crystal, symmetry, case, functional, electronic density of states near the Fermi level (within about 0.4 eV) [states/eV per atom]
Hf3Rh2NiGa3, P31m, -, HSE, 0.369
Ba8RhPt3, R-3m, "neutral Ba vacancy (next to 2 Pt and 1 Rh), 24-atom cell", GGA-PBEsol, 0.624
MnNi3Se4, P-43m, -, GGA-PBEsol, 0.661
SrCuGe, P-6m2, "neutral vacancy on the Cu sublattice, 24-atom host supercell", r2SCAN+D3(BJ)-ATM+SOC, 0.552
FeSi2, P4/mmm, "Be substituting for Fe, 1 in 8", DFT-LDA, 0.408
Pd6Se7Cl, Pm, large pair separation, revTPSS, 0.561
Cr3Si-type Mo3Si, -, "Ga at the Mo position, on 1 of 24 sublattice sites", r²SCAN, 0.477
Ca2Au3InGa4, P-4m2, -, r²SCAN, 0.381